compound & system & method & remark & result \\
\hline
amorphous SiO2 with 4.1×10¹⁴ OH/cm² & reaction O-H* + SiCl4 → O-SiCl3* + HCl, 1.45 nm² supercell & rev-vdW-DF2//r²SCAN+rVV10 & r2SCAN+rVV10 missed its lab check on barriers; one patch of a glass that a learned potential made; the adsorbed and transition states count from slightly different forms of the surface; the slab has a lower form & activation barrier (from the adsorbed state) 1.12 eV \\
clean Si(001)-2x1 & reaction Ge2H6(g) → Ge2H5* + H* (dissociative adsorption) at the two atoms of one dimer (bare Si and bare Si), 2.36 nm² surface cell & RPBE//r²SCAN+rVV10 & r2SCAN+rVV10 missed its lab check on barriers & activation barrier (from the adsorbed state) 0.25 eV; transition-state energy (relative to the separated reactants) 0.31 eV; reverse barrier 2.14 eV; overall barrier (largest rise from any state to a later one) 0.31 eV \\
amorphous Al2O3 with 7.2×10¹⁴ OH/cm² & reaction SiMe2(nBu)(NMe2) → SiMe2(nBu)* + NMe2* (SiMe2(nBu)(NMe2) = butyl(dimethylamino)dimethylsilane), 2.22 nm² supercell & HSE06-D3(BJ)//r²SCAN+rVV10 & r2SCAN+rVV10 missed its lab check on barriers; one patch of a glass that a learned potential made; the slab has a lower form & activation barrier (from the adsorbed state) 1.63 eV; transition-state energy (relative to the separated reactants) 0.16 eV \\
amorphous Si3N4 with 4.3 NH2 and 4.3 NH per nm² & reaction C3H4F3S* → C3H3F3 + S* + H* at a full inhibitor layer of CF3C2H4SH (bound by CF3C2H4SH + NH2* → C3H4SF3* + NH3; 3.4 per nm²), 1.16 nm² cell & optB88-vdW//r²SCAN+rVV10 & r2SCAN+rVV10 missed its lab check on layers' densities and losses; its edge-sharing tetrahedra may be unusually reactive; one patch of a glass that a learned potential made; the slab has a lower form & activation barrier 1.87 eV; reaction energy (to the adsorbed products) 1.01 eV; reaction energy (to the separated products) 1.62 eV; desorption energy of the gaseous product 0.60 eV \\
H-covered 4H-SiC(0001) with bilayer steps & reaction SiH4(g) + H* → SiH3* + H2(g) (exchange with a surface group; the molecule's Si atom gives one of its own H atoms to the leaving group, and takes the surface's) at a surface C atom at a step's edge, 2.62 nm² cell & RPBE//r²SCAN+rVV10 & not checked against measurements; a higher saddle may lie on the way; the saddle covers only a later part of the step & activation barrier (from the adsorbed state) 3.30 eV; transition-state energy (relative to the separated reactants) 3.40 eV; reverse barrier (from the adsorbed products) 2.55 eV; overall barrier (largest rise from any state to a later one, desorption included) 3.40 eV \\
bare monoclinic HfO2(001) & etch step CH2F2(g) → CH2F (on 1 Hf and 1 O) + F (on 2 Hf) (CH2F2 breaking its C-F bond), 1.06 nm² cell & HSE06-D3(BJ)//r²SCAN+rVV10 & not checked against measurements; the surface is metastable, as it has a lower form & activation barrier (from the adsorbed state) 1.23 eV; transition-state energy (relative to the separated reactants) 0.57 eV; reverse barrier 3.90 eV \\
clean tungsten (110) surface & reaction [C2H3O2]* + Mo(C6H6)2 → [C2H3O2]Mo(C6H6)* + C6H6 at a full inhibitor layer of acetic acid (bound by AcOH → C2H3O2* + ½ H2; 7.4 per nm²), 1.48 nm² supercell & optB88-vdW//r²SCAN+rVV10 & not checked against measurements; a lower path may exist; from a constrained structure, not a true saddle & activation barrier (from the adsorbed state) 2.46 eV \\
clean Si(001)-(2×1) apart from the reaction site & reaction H* + H* → H2(g) (recombinative desorption) at facing atoms of two dimer rows (Ge-H and Ge-H), 2.36 nm² surface cell & RPBE//r²SCAN+rVV10 & r2SCAN+rVV10 missed its lab check on barriers; a bare dimer is flat rather than buckled in some state; a state with two lone dangling bonds may have a lower, spin-polarized form & activation barrier 1.72 eV; reverse barrier (from the adsorbed products) 0.37 eV \\